DFT results

ScAuSn, slab cut parallel to the (10-10) plane, about 8 Å thick (on the ordered crystal's own axes)
functional: HSE
density of states within about 0.2 eV of the Fermi energy: 0.449 states/eV per atom

YRh2Zn4 (100) in P4_2/mnm, 7.4 Å film
functional: r²SCAN
remark: doubtful
density of states within about 0.2 eV of the Fermi energy: 0.381 states/eV per atom

mitrofanovite Pt3Te4 in R-3m, Ag substituting for Pt (next to 3 Pt and 3 Te), 1 in 12
functional: r²SCAN+SOC
density of states within about 0.4 eV of the Fermi energy: 0.333 states/eV per atom

Ti3SiC in Cmcm, Mn_Ti (14-fold site), 1 in 18
functional: r²SCAN
density of states within about 0.4 eV of the Fermi energy: 0.563 states/eV per atom
DOS spin polarization near E_F: 0.93 %
total spin magnetic moment of the cell: 2.639 μ_B
maximum spin magnetic moment on a single atom: 2.927 μ_B

Sc3HfCu2 (110) in P4/mmm, 9.0 Å film
functional: GGA-PBEsol
WF: 3.47 eV

Ti6Rh7Al16 in Fm-3m, neutral V_Ti, 29-atom cell
functional: r²SCAN
density of states within about 0.4 eV of the Fermi energy: 0.568 states/eV per atom

BiMnSe3 in P2_1/m
functional: r²SCAN
magnetization M: 0.73 Bohr magnetons per atom

BaCa2Au2 (010) in Cmc2_1, 14.6 Å film
functional: mBEEF
remark: doubtful: it includes the strain energy of another functional's geometry
surface formation energy: 0.45 J/m2